DFT results

| compound | space group | case | functional | remark | result |
|---|---|---|---|---|---|
| Fe₃Pb₄O₈Cl | #123 | - | r2SCAN+U | - | computed band gap 2.40 eV |
| FeMgSi₂O₆ | #15 | - | r2SCAN+U | - | highest mode slope 7.3 cm-1/GPa; highest mode Gruneisen parameter 0.82; least Gruneisen parameter of modes from 50 cm-1 -0.3; bulk modulus 120 GPa |
| ErCu3Fe4O12 | Im-3 | at 300 K | r2SCAN+U | - | frequency below which heat is carried (50%) 165 cm-1; frequency below which heat is carried (90%) 529 cm-1 |
| In₂SrAs₂ | #194 | - | r2SCAN+rVV10 | - | vibrational free energy (50 K) 23 meV/atom; vibrational free energy (100 K) 18 meV/atom; vibrational free energy (200 K) -7 meV/atom; vibrational free energy (298 K) -43 meV/atom; vibrational free energy (600 K) -197 meV/atom; vibrational free energy (1000 K) -461 meV/atom |
| TiZrPb₂O₆ | #99 | - | r2SCAN meta-GGA | signs depend on the cell's orientation | second-harmonic coefficient (d31) -11.3 pm/V; second-harmonic coefficient (d33) 0.42 pm/V |
| K2SrZn2O4 | C2/m | at 300 K | r2SCAN meta-GGA | - | median free path (heat carriers) 19 nm; median speed (heat carriers) 2.7 km/s; median lifetime (heat carriers) 6.8 ps |
| TbBa₂SbO₆ | #225 | - | r2SCAN meta-GGA | has imaginary modes; without LO-TO splitting | highest zone-center phonon 764 cm⁻¹ |
| VMnLa₂O₆ | #14 | - | r2SCAN+U | - | rms displacement along one axis at 298 K (La) 0.082 Å; rms displacement along one axis at 298 K (Mn) 0.073 Å; rms displacement along one axis at 298 K (V) 0.068 Å; rms displacement along one axis at 298 K (O) 0.092 Å |
| FeSn2(CN)6 | P-3 | - | r2SCAN and r2SCAN+rVV10 | - | electronic permittivity 3.97; ionic permittivity 4.47; refractive index 1.99; birefringence 0.131; reflectance below the gap 0.110; electronic polarisability 27.3 Å³ per formula unit |
| B2 RuTi | - | electrons | HSE06+SOC | - | Seebeck coefficient at 600 K (doping 1e+18 per cm³) 4 μV/K; Seebeck coefficient at 600 K (doping 1e+19 per cm³) 4 μV/K; Seebeck coefficient at 600 K (doping 1e+20 per cm³) 3 μV/K; Seebeck coefficient at 600 K (doping 1e+21 per cm³) 2 μV/K |
| MgCdTe2 | Pmn21 | - | r2SCAN+rVV10 | without LO-TO splitting | highest zone-center phonon 260 cm⁻¹ |
| CuCd2GaSe4 | I-42m | - | r2SCAN meta-GGA | - | band gap's slope at 300 K (by thermal expansion) -0.09 meV/K; band gap's zero point shift (by thermal expansion) -15 meV; band gap's shift at 300 K (by thermal expansion) -31 meV |
| BaGeP2 | I-42d | at 300 K | r2SCAN+rVV10 | - | median free path (heat carriers) 23 nm; median speed (heat carriers) 2.3 km/s; median lifetime (heat carriers) 10 ps |
| HgC4N2H4Br2 | C2/m | electrons | HSE06+SOC | - | Seebeck coefficient at 900 K (doping 1e+18 per cm³) -711 μV/K; Seebeck coefficient at 900 K (doping 1e+19 per cm³) -513 μV/K; Seebeck coefficient at 900 K (doping 1e+20 per cm³) -317 μV/K; Seebeck coefficient at 900 K (doping 1e+21 per cm³) -136 μV/K |
| Al₂Se₃ | #9 | - | r2SCAN and r2SCAN+rVV10 | - | largest Pockels coefficient 3.44 pm/V; largest n3r 45.0 pm/V; largest n3r over the permittivity along the field 5.19 pm/V |
| HfLi₂O₃ | #15 | - | r2SCAN meta-GGA | - | electron Frohlich coupling 2.89; electron polaron binding 222 meV; electron polaron mass 1.4 m_e; hole Frohlich coupling 4.41; hole polaron binding 355 meV; mean longitudinal polar phonon 75 meV |